DFT results

According to rev-vdW-DF2, the reaction CH3N(CH2)CH3* + O* → CH3N(CH)CH3* + OH* on Ru(0001) (remark: not checked against measurements) has a reaction energy E_rxn, non-interacting separate adsorbates of 0.48 eV.

According to r²SCAN+rVV10//rev-vdW-DF2, decomposition of adsorbed CCCHCHCC to adsorbed CCHCHCC and adsorbed atomic carbon on the Mo(321) surface (remark: not checked against measurements) has a reaction energy E_rxn, non-interacting separate adsorbates of -0.28 eV.